First-principles data

crystal, space group, method, result
platinum ditelluride (PtTe2), Pbca, r2SCAN+rVV10, exfoliation energy 23.8 meV/Å²
iron(II) molybdate (FeMoO4), F-43m, GGA-PBE, volume 26 Å³ per atom
YCuMn2O6, Pmn21, r²SCAN, density 5.90 g/cm³; cohesive energy 5.35 eV/atom; states at Fermi level 0.21 per eV per atom
ZrTaO3F3, R3, r²SCAN, density 4.85 g/cm³; cohesive energy 6.68 eV/atom
Be3B11C2, Cm, r²SCAN, volume 7 Å³ per atom
Pb2NiO4, P-1, r2SCAN+U, theoretical least direct gap 1.32 eV
LuAcO2Cl2, Pmc21, r²SCAN, volume 19 Å³ per atom
CuCrO(AsO4), C2/c, r²SCAN, formation energy -1.5 eV per atom